DFT results

Compound	Case	Functional	Remark	Distance between the tungsten solute and its closest copper neighbor [angstrom]	net atomic charge of the W solute (Bader) [e]	Magnetic moment of the W solute (Hirshfeld) [μ_B]	Volume of the Voronoi polyhedron around the W solute [Å³]
W-doped Cu(111)/bilayer graphene coincidence interface	lowest-energy site, 1 solute per 0.66 nm² of interface area, 12:13 surface unit-cell matching, 16.1° relative rotation, graphene strains -1.5% and -1.5%	r2SCAN+rVV10	an idealized interface, with no sites tried inside the graphene	2.52	0.62	0.00	11.9